Calculated properties

A neutral Se-on-S antisite (site 3 of 4) in Zn2SSe in Pm (32-atom cell, from the pure elements) was studied in DFT-r2SCAN, where its formation energy equals 0.32 eV. The V_O× defect (site 4 of 8) in MoW3O8 in Cm (36-atom supercell, elemental reference states) was studied in DFT-HSE06 (remark: doubtful: it includes the strain energy of another functional's geometry), where its formation energy equals 4.87 eV.